First-principles data

r2SCAN meta-GGA run on 3C-carborundum, Cd at the Si position, charge state -2 finished: displacement of Cd from the lattice site = 0.00 Å